DFT results

monoclinic C3H5ClN4O4 in P2_1/c; r²SCAN + spin-orbit coupling; energy separation of the spin-split valence bands 0.00 meV; valence-band spin-splitting coefficient α 0.00 eV Å; magnitude of the conduction-band spin splitting 0.00 meV; spin-splitting coefficient α for conduction electrons 0.00 eV Å